Computed values

gas-phase dissociation ZrMeF → ZrMe + F
functional: r2SCAN-D4//ωB97X-D3(BJ)
remark: not checked against measurements; a ground state's spin is unsure
bond dissociation energy at 0 K: 6.81 eV

surface reaction Co(CH2CCH2)(CO)3_ads → Co(CO)3_ads + CH2CCH2_ads over Co(0001)
functional: harmonic transition-state theory on rev-vdW-DF2
remark: this method missed its lab check on barriers
log10 of the forward rate constant in s⁻¹ (200 °C): 9.1
log10 of the forward rate constant in s⁻¹ (300 °C): 9.9
log10 of the forward rate constant in s⁻¹ (400 °C): 10.4

ruthenium (0001) surface with adsorbed PF3, slab cell with a surface area of 1.02 nm²
functional: harmonic free energies on RPBE//rev-vdW-DF2
remark: rough, and ignores reactions
equilibrium coverage (200 °C, under 10 Pa of PF3): 0.0 per nm²
equilibrium coverage (300 °C, under 10 Pa of PF3): 0.0 per nm²
equilibrium coverage (400 °C, under 10 Pa of PF3): 0.0 per nm²

amorphous InGaZnO4 (cooled at 270 K/ps), In atom (neighbours O at 2.04, 2.09, 2.10, 2.18 and 2.26 Å; nearest metal In at 3.13 Å; 4.93 Å from the defect) at an O vacancy (charge +1; the missing O was bonded to 2 Ga and 1 Zn; nearest metals Ga at 1.8 Å, Ga at 2.0 Å, Zn at 2.5 Å, Zn at 3.1 Å and In at 3.3 Å)
functional: HSE06 on r2SCAN geometries
remark: not checked against measurements; a learned potential made the glass; this method's Ga and In couplings were 30 to 70% too small in two measured radicals; the isotropic part lacks core polarization; this form is never the stable one in HSE06
isotropic ¹¹⁵In hyperfine coupling: 67.7 MHz
principal ¹¹⁵In hyperfine value (smallest in size): 65.1 MHz
principal ¹¹⁵In hyperfine value (middle in size): 65.4 MHz
principal ¹¹⁵In hyperfine value (largest in size): 72.8 MHz

ZB GaAs, Er-for-Ga substitution, charge state 0, 1×10²⁰ defects per cm³
functional: HSE06 (partly with r2SCAN force constants) + T-matrix and Boltzmann transport
remark: the same calculation in r2SCAN missed its lab check; from a small supercell, whose images affect the defect strongly
mean phonon-defect scattering rate (0.5 THz): 0.15 ns⁻¹
mean phonon-defect scattering rate (1 THz): 5.8 ns⁻¹
mean phonon-defect scattering rate (1.5 THz): 200 ns⁻¹
mean phonon-defect scattering rate (2 THz): 97 ns⁻¹
mean phonon-defect scattering rate (3 THz): 54 ns⁻¹
mean phonon-defect scattering rate (4 THz): 6.6 ns⁻¹

CH2CH2OH(ads) on Br-precovered Mo(110) with an Br areal density of 5.3 × 10^14 cm⁻², slab cell with a surface area of 1.12 nm²
functional: rev-vdW-DF2
remark: the layer rearranges into a higher form than its reference, and a lower one may exist
shortest bond from adsorbate C to surface Mo: 2.36 Å
shortest bond from adsorbate H to surface Mo: 2.09 Å
shortest bond from adsorbate O to surface Mo: 2.20 Å
longest C-H bond length within the adsorbate: 1.14 Å
C-C bond length within the adsorbate: 1.51 Å
C-O bond length within the adsorbate: 1.46 Å

gaseous RuCl(OH), name: chloro(hydroxo)ruthenium
functional: ωB97X-D3(BJ)
Hirshfeld charge on the Ru atom: 0.56 e
Hirshfeld charge on the Cl atom: -0.31 e
Hirshfeld charge on the hydroxo ligand: -0.25 e
Hirshfeld spin population on the Ru atom: 3.48
Hirshfeld spin population on the Cl atom: 0.23
Hirshfeld spin population on the hydroxo ligand: 0.30

SiO2 on (001) silicon, Si atom (bonded to 1 H at 1.48 Å and 3 Si at 2.31 to 2.35 Å; bonded to the added H; 2.0 Å into the Si from the interface) at N on Si's site with added H (charge 0; 3.5 Å into the Si from the interface) in a stack
functional: HSE06 ΔSCF
remark: atoms' shifts narrowly missed their lab check; one small model of the interface; the frozen core made Si's shifts 12% too large in test molecules
core-level Si 2p binding-energy shift (relative to the same atom without the defect): -0.16 eV

amorphous Ta2O5 surface with an OH density of 4.7 nm⁻², H2 adsorbed on a full inhibitor layer of bis(dimethylamino)dimethylsilane (bound by SiMe2(NMe2)2 + H* → SiC4H12N* + C2H7N; 3.1 per nm²), 1.27 nm² supercell, gas pressure 10 Pa
functional: transition-state theory on ωB97M-V//r2SCAN+rVV10
remark: r2SCAN+rVV10 missed its lab check on layers' densities and losses; one patch of a glass that a learned potential made; the slab has a lower form
log10 of the equilibrium fractional coverage by the intact molecule, ignoring reactions (250 °C): -6.6

an O vacancy with added N near the interface of amorphous SiO2 on amorphous InGaZnO4, 2.2 Å into the amorphous InGaZnO4 from interface 1
functional: DFT-r2SCAN
remark: one site in one model; a lower structure may be missing; includes a wider rearrangement of the stack; not checked against measurements
passivation reaction energy (negative if exothermic) exchanging atoms with N2 molecules (Fermi level at mid-gap of amorphous InGaZnO4): 2.12 eV
passivation reaction energy (negative if exothermic) from NH3, releasing 3/2 H2 (Fermi level at mid-gap of amorphous InGaZnO4): 3.11 eV

tetragonal Ca2Au2Pb [#127], after r2SCAN structural relaxation
functional: HSE06 + Boltzmann transport with a constant mean free path
remark: the same calculation in r2SCAN missed its lab check; the mean Hall coefficient's sign depends on the scattering that is assumed
ordinary weak-field Hall coefficient at 295 K (negative if electron-like) (field along a): -0.716 ×10⁻¹⁰ m³/C
ordinary weak-field Hall coefficient at 295 K (negative if electron-like) (field along c): -1.20 ×10⁻¹⁰ m³/C
ordinary weak-field Hall coefficient at 295 K (negative if electron-like) (averaged over directions): -0.879 ×10⁻¹⁰ m³/C

α-cristobalite SiO2(101) with 4.9 OCH3 per nm², band of the antisymmetric C-H stretch of CH3 bonded to O (16 modes per cell), 1.6 nm² cell
functional: rev-vdW-DF2
mean length of the stretching bonds: 1.102 Å

an O vacancy in amorphous In-Ga-Zn oxide (In:Ga:Zn = 3:1:2), 168-atom sample no. 4, Fermi level at the conduction band minimum, against ½O2
functional: DD-PBE0
remark: a learned potential made the glass; not checked against measurements; corrected for the glass's own relaxation
lowest formation energy plus long-range migration barrier (charge +2): 3.72 eV

vacant O site in amorphous In–Zn oxide (In:Zn = 1:5), averaged over samples
functional: DD-PBE0 + transition-state theory with r2SCAN prefactors
remark: a learned potential made the glass; not checked against measurements
log10 of the defect's diffusivity in cm²/s (charge +2, at 100 °C): -18.4
log10 of the defect's diffusivity in cm²/s (charge +2, at 200 °C): -14.7
log10 of the defect's diffusivity in cm²/s (charge +2, at 300 °C): -12.3
log10 of the defect's diffusivity in cm²/s (charge +2, at 400 °C): -10.6

cubic C [#227], complex formed by a substitutional O atom and a substitutional N atom, lowest formation energy configuration for each q
functional: DFT-r2SCAN
relaxation volume (charge -1, Fermi level at the valence band top): 4.5 Å³
relaxation volume (charge -1, Fermi level at the conduction band bottom): 3.7 Å³
slope of the formation energy with tensile biaxial strain in the (001) plane (charge -1, Fermi level at the valence band top, minimum over orientations): -315 meV/%
slope of the formation energy with tensile biaxial strain in the (001) plane (charge -1, Fermi level at the valence band top, maximum over orientations): -48 meV/%
slope of the formation energy with tensile strain under uniaxial stress along [110] (charge -1, Fermi level at the valence band top, minimum over orientations): -161 meV/%
slope of the formation energy with tensile strain under uniaxial stress along [110] (charge -1, Fermi level at the valence band top, maximum over orientations): 113 meV/%

C2 on Si-terminated TaSi2(10-12)
functional: RPBE//rev-vdW-DF2
remark: the same calculation in rev-vdW-DF2 missed its lab check
formation energy (against CH4(g) and H2(g)): 3.90 eV

Li single atom on pristine 1T-phase PtS2 monolayer, free-standing
functional: RPBE on r2SCAN+rVV10 geometries
remark: the same calculation in r2SCAN+rVV10 missed its lab check
binding energy (at its deepest site, against the free atom, positive if bound): 1.84 eV
energy relative to the free atom (at the transition state for passing through): 0.65 eV

O vacancy with added H near the amorphous Al2O3/amorphous InGaZnO4 interface, distance from interface 1 into the amorphous Al2O3: 5.1 Å
functional: DFT-HSE06
remark: one site in one model; shallow levels aren't counted; the passivant doesn't stay bonded at the defect
stable charge across the gap of amorphous InGaZnO4: 3 e

aluminum impurity at the Σ5 (210)[001] symmetric tilt boundary in fcc rhodium, occupying Rh lattice sites, 6.19 solutes per nm²
functional: PBEsol + Landauer transport
remark: the same calculation in r2SCAN missed its lab check on pure metals' clean boundaries; may not be converged
specific resistance added to the clean boundary's: 0.449 fΩ m²
specific resistance: 0.767 fΩ m²
mean electron reflection probability: 64.2 %
Landauer conductance per area: 0.8378 ×10¹⁵ S/m²

amorphous In-Ga-Zn-O (In:Ga:Zn = 10:1:1), H atom (of a hydroxyl; nearest O at 0.984 and 1.75 Å; its O has In at 2.07 Å (which has 6 O), In at 2.26 Å (6 O)) at interstitial H (charge +1; as a hydroxyl; nearest metals Ga at 2.4 Å, In at 2.6 Å, In at 2.9 Å, In at 3.1 Å and In at 3.3 Å)
functional: DFT-r2SCAN
remark: such values missed their lab check, which had only other elements; a learned potential made the glass; includes a lasting rearrangement of the glass
quadrupole coupling C_Q of ²H: 0.233 MHz
field-gradient asymmetry η: 0.09

Sb-doped polar orthorhombic Hf0.5Zr0.5O2 (Pca2₁) with Sb on 6.25% of cation sites and charge-compensating vacancies on 1.56% of O sites, zero stress, single Hf15Zr15Sb2O63 SQS, single domain, axis 1 ∥ long axis, axis 3 ∥ P (fluorite reference)
functional: DFT-HSE06
remark: not checked against measurements
piezoelectric constant e33: -1.12 C/m²
piezoelectric constant e31: -1.81 C/m²
piezoelectric constant e32: -1.39 C/m²
piezoelectric constant e15: -0.36 C/m²
piezoelectric constant e24: 0.56 C/m²

amorphous TiO2 surface with an OH density of 4.1 nm⁻², reaction O-H* + Hf(NMe2)4 → O-Hf(NMe2)3* + HNMe2 (Hf(NMe2)4 = tetrakis(dimethylamido)hafnium) at a full inhibitor layer of trimethoxy(propyl)silane (bound by Si(nPr)(OMe)3 + H* → SiC5H13O2* + CH4O; 2.0 per nm²), less one molecule per cell,, in-plane cell area 1.46 nm²
functional: HSE06-D3(BJ)//r2SCAN+rVV10
remark: not checked against measurements; one patch of a glass that a learned potential made
reaction energy (from the separated reactants to the adsorbed products): -2.29 eV
reaction energy (from the separated reactants to the separated products): -1.88 eV

(-111)-oriented monoclinic ZrO2 after surface hydroxylation (4.5 × 10¹⁴ OH/cm² in bridging sites), surface Zr atom (bonded to 7 O, and to Cl of the adsorbate; 1.1 Å below the adsorbate-free surface's top heavy atom) beside reacted Si(nPr)Cl3 (split into C3H7Cl2Si (on O and Zr) and Cl (on Zr)), surface coverage 0.75 nm⁻²
functional: PBEsol ΔSCF on r2SCAN+rVV10 geometries
remark: its lab check passed, but had no case like this; its calibration, in a metal, may not carry over; other products may be lower; less sure for a transition metal in a compound
core-level Zr 3d5/2 binding energy (from the vacuum level of the adsorbate-free surface, calibrated to one measured line): 186.09 eV

5-layer stack of BN in Ab Bc Ab Ca Ab stacking, site order: bottom to top, uppercase = anion
functional: r2SCAN+rVV10
remark: not checked against measurements
valence band maximum relative to the vacuum above (at 0.95 of the way from Γ to K): -6.019 eV
share of the valence band maximum on layer 1 from the bottom: 0.00 %
share of the valence band maximum on layer 2 from the bottom: 0.00 %
share of the valence band maximum on layer 3 from the bottom: 7 %
share of the valence band maximum on layer 4 from the bottom: 79 %
share of the valence band maximum on layer 5 from the bottom: 14 %